DFT results

Compound  Space group  System  Functional  Remark  Result
tetragonal AgIn$_{3}$P$_{2}$Te$_{2}$  P-4m2  -  Slack's formula on r²SCAN's elastic constants  -  lattice thermal conductivity estimated with the Slack equation at 300 K 1.8 W/mK
cubic GeSi$_{7}$  P-43m  wavelength: 580, thickness: 600, diameter: 10, bias: 0.5, gap: HSE06, bands: semilocal, shift: 0.19  HSE06, with r²SCAN's spin-orbit correction and a shift set by hand  with an input set by hand  theoretical band gap energy E$_{g}$ of the photodiode material 1.12 eV
tetragonal TbSF  P4/nmm  -  r²SCAN  -  electronic contribution to the dielectric constant from r2SCAN 5.37
orthorhombic Mg$_{2}$SiO$_{4}$  Cmc2$_{1}$  (131) facet  r²SCAN  -  specific surface energy 0.93 J/m2
tetragonal Ba$_{4}$SrO$_{5}$  I4/m  -  HSE06  -  theoretical E$_{g}$ 3.49 eV
TiVAl2  P4/mmm  -  r²SCAN  -  formation enthalpy -0.37 eV atom⁻¹
Cd2TeS  P3m1  -  perturbation theory (r²SCAN)  -  high-frequency dielectric constant used as input to AMSET 6.7
rhombohedral TiCo$_{4}$Al$_{3}$  R-3m  start: r²SCAN  G₀W₀@r²SCAN  -  G0W0 quasiparticle lifetime of electrons 2 eV above the Fermi level 7.5 fs; electron λ$_{inel}$ (2 eV, G₀W₀) 1.35 nm; G0W0 hole lifetime at 2 eV 6.0 fs; G0W0 hole inelastic mean free path at 2 eV 0.5 nm; electron λ$_{inel}$ (5 eV, G₀W₀) 1.2 nm
orthorhombic AuTa$_{3}$O$_{8}$  Ibam  -  r²SCAN  -  lattice thermal conductivity κ$_{a}$ at 300 K from r2SCAN BTE calculations 2.68 W/mK; r2SCAN lattice thermal conductivity κ$_{L}$ in the b direction at 300 K from the phonon Boltzmann equation 1.83 W/mK; lattice thermal conductivity κ$_{L}$ in the c direction at 300 K from the phonon BTE with the r2SCAN functional 2.22 W/mK; phonon mean free path at which the normalized cumulative κ$_{L}$ reaches 0.5 (BTE with r2SCAN, T = 300 K) 1.4 nm; direction-averaged phonon thermal conductivity of the isotopically pure crystal at 300 K from the Boltzmann transport equation with r2SCAN 2.24 W/mK; fractional four-phonon contribution to the inverse lifetime of heat-carrying phonons at 300 K from Boltzmann transport theory at the r2SCAN level 13.0 %
trigonal BaGeTeO$_{6}$  P312  -  r²SCAN  -  largest squared coupling factor of the longitudinal thickness mode 0.0 %; maximum longitudinal piezoelectric coefficient d$_{33}$ 1.0 pC/N; piezoelectric coefficient e$_{33}$ along the direction of its maximum 0.09 C m⁻²; maximum e$_{31}$,f 0.16 C m⁻²; g$_{33}$,max 10.9 mV m/N; highest thin-film figure of merit for energy harvesting (e31,f²/ε) 0.3 GPa
kesterite-type Cu$_{2}$MgSnSe$_{4}$  -  -  r²SCAN+rVV10  -  lattice thermal conductivity κ$_{a}$ at 300 K from r2SCAN BTE calculations 4.62 W/mK; r2SCAN lattice thermal conductivity κ$_{L}$ in the b direction at 300 K from the phonon Boltzmann equation 4.62 W/mK; lattice thermal conductivity κ$_{L}$ in the c direction at 300 K from the phonon BTE with the r2SCAN functional 4.72 W/mK; phonon mean free path at which the normalized cumulative κ$_{L}$ reaches 0.5 (BTE with r2SCAN, T = 300 K) 161.7 nm; direction-averaged phonon thermal conductivity of the isotopically pure crystal at 300 K from the Boltzmann transport equation with r2SCAN 4.70 W/mK; fractional four-phonon contribution to the inverse lifetime of heat-carrying phonons at 300 K from Boltzmann transport theory at the r2SCAN level 17.3 %
Mg4Ni  I4/m  -  r²SCAN+rVV10  -  formation enthalpy -0.04 eV atom⁻¹
Sr3Mg2In  P-3m1  start: r²SCAN  G₀W₀@r²SCAN  -  Z(E$_{F}$) from r2SCAN-based G0W0 0.68; quasiparticle band narrowing at the Fermi energy (G₀W₀ on top of r²SCAN) 4 %; occupied band width W$_{occ}$ (G0W0 starting from r²SCAN) 4.27 eV
Zn3BeSe4  I-42m  temperature: 300  r²SCAN  -  lattice thermal conductivity κ$_{L}$ in the c direction at 300 K from the phonon BTE with the r2SCAN functional 14.59 W/mK
orthorhombic Sr$_{3}$Ir  Pnma  -  r²SCAN  -  average volume per atom 35.6 Å^3/atom
orthorhombic Bi$_{2}$SiO$_{5}$  Cmc2$_{1}$  -  r²SCAN+rVV10  -  average volume per atom 13.7 Å^3/atom